| Compound | Space group | Case | Functional | Result |
|---|---|---|---|---|
| MoPt | Pmma | - | AM05 | D(E) averaged from about 0.4 eV below to about 0.4 eV above EF 0.702 states/eV per atom |
| Zn₃Ga₂Ge₃N₈ | Cmm2 | In at the Ga position (site 1 of 2), 1-in-4 replacement | HSE06 hybrid DFT | D(E) averaged from about 0.4 eV below to about 0.4 eV above EF 0.014 states/eV per atom |
| Zr₄AgZn | P4/mmm | neutral missing Zr atom (13-fold site), supercell size: 24 atoms | DFT (PBEsol) | D(E) averaged from about 0.4 eV below to about 0.4 eV above EF 0.809 states/eV per atom |
| Pd13Tl9 | P-3m1 | neutral Pd vacancy (site 4 of 4), 44-atom cell | r2SCAN meta-GGA | D(E) averaged from about 0.4 eV below to about 0.4 eV above EF 0.355 states/eV per atom |
| FePtPd₂Ni₄ | Pmmm | Au at the Ni position (next to 4 Ni, 4 Pd and 4 Pt), 1-in-16 replacement | r2SCAN meta-GGA | D(E) averaged from about 0.4 eV below to about 0.4 eV above EF 0.872 states/eV per atom; spin polarization near the Fermi level -63.10 %; total spin moment ms of the cell 28.84 Bohr magnetons; largest local magnetic moment (spin contribution) 3.332 Bohr magnetons |
| Sc3RuAl2 | P4/mmm | - | optB86b-vdW | D(E) averaged from about 0.4 eV below to about 0.4 eV above EF 0.409 states/eV per atom |
| MgYGe | I4/mmm | - | DFT (PBEsol) | D(E) averaged from about 0.4 eV below to about 0.4 eV above EF 0.357 states/eV per atom |
| TiWRh₃Co₃ | P4̄m2 | neutral W on the Rh site (next to 4 Co, 4 Rh and 4 Ti), supercell size: 32 atoms | HSE06 hybrid DFT | D(E) averaged from about 0.4 eV below to about 0.4 eV above EF 0.399 states/eV per atom |
| CoB | Pnma | - | r2SCAN meta-GGA | D(E) averaged from about 0.4 eV below to about 0.4 eV above EF 0.350 states/eV per atom; G_Hill 163.5 GPa; Hill-averaged Young's modulus 420.3 GPa; νH 0.285; longitudinal wave speed cL in a polycrystal 8.424 km s⁻¹; polycrystalline shear wave velocity 4.619 km s⁻¹ |
| NbWO₄ | I4₁md | - | HSE06 hybrid DFT | D(E) averaged from about 0.4 eV below to about 0.4 eV above EF 0.262 states/eV per atom |
| WAl₅ | P6₃22 | - | MS-B86bl | D(E) averaged from about 0.4 eV below to about 0.4 eV above EF 0.193 states/eV per atom |
| Sc₂₅Cd₂N₂₇ | R3̄m | two solute atoms far from each other | r2SCAN+rVV10 | D(E) averaged from about 0.4 eV below to about 0.4 eV above EF 0.218 states/eV per atom |